Simulation summary

hexagonal TiNb2AlC2 (space group P63/mmc, hexagonal) was studied in DFT (r2SCAN), where its e-ph resistivity at room temperature (I ∥ ab) equals 15.78 micro-ohm cm, its c-axis ρe-ph at room temperature equals 60.25 micro-ohm cm, its λe-ph equals 0.275 and its electron mean free path λ (300 K) equals 9.544 nm.
FeCr2S4 (space group C2/m) (-0.8% biaxial strain in the (001) plane) was studied in DFT (PBEsol), where its lowest ω_opt(Γ) (< 0 if imaginary) equals 140.0 1/cm.